Simulation summary

ZrGeO4 in No. 88 by DFT (PBEsol) -> a-axis length 4.872 Å, length of lattice vector c 10.52 Å, calculated density 6.058 g cm⁻³, nearest-neighbor distance averaged over all atoms 1.849 Å, minimum atomic pair distance r_min 1.793 Å [lab value: a = 4.87, c = 10.57 Å (scheelite type)]
fcc NiH by DFT (PBE) -> a-axis length 3.722 Å, calculated density 7.690 g cm⁻³, nearest-neighbor distance averaged over all atoms 1.861 Å, minimum atomic pair distance r_min 1.861 Å [lab value: a = 3.725 Å (β, fcc)]